Calculated properties

Within r2SCAN, B on Al's site next to Sc on Al's site in wurtzite AlN [P63mc] (charge +1, Cs symmetry, atom: the defect's B, with 3 N as neighbours) is found to have an Einstein frequency along the stiffest axis (all other atoms fixed) of 881 1/cm, an Einstein-oscillator wavenumber ν̃_E for one atom vibrating along its second-stiffest axis in an otherwise rigid lattice of 814 1/cm and a single-atom vibrational frequency in the softest direction with all other atoms frozen of 648 1/cm.

Within HSE06 ΔSCF on r²SCAN geometries, interstitial Ir in zinc-blende GaAs [F-43m] (charge -1, atom: As with 4 Ga at 2.41 to 2.79 Å and 1 Ir at 2.48 Å, 2.5 Å from the defect) (remark: such values missed their lab check; one k-point can split like atoms by about 0.3 eV) is found to have an As 3d core-level binding energy shift from the defect-free crystal of -0.45 eV.

Within LAK on r²SCAN geometries, a Zn atom (bonded to 4 O; 3.82 Å from the defect) at interstitial H (charge -1; as H on metal; nearest metals Ga at 1.5 Å, Ga at 3.3 Å, Zn at 3.3 Å, Ga at 3.3 Å and Ga at 3.4 Å) in a-Ga-Zn-O (cation ratio Ga:Zn = 2:1) (remark: such values missed their lab check; a learned potential made the glass; usually not the lowest form at this charge; includes a lasting rearrangement of the glass; the sign means little, as η is near 1) is found to have a zinc-67 quadrupolar coupling C_Q of 9.5 MHz.

the abstraction reaction Hf(CH3O)4 + CH3 → Hf(CH3O)3(HCHO) + CH4 in the gas phase was studied in r²SCAN-D4//ωB97X-D3(BJ) (remark: the same calculation in ωB97M-V missed its lab check on transition metals' reaction enthalpies), where its reaction enthalpy ΔH_r (298 K) equals -47.0 kJ mol⁻¹.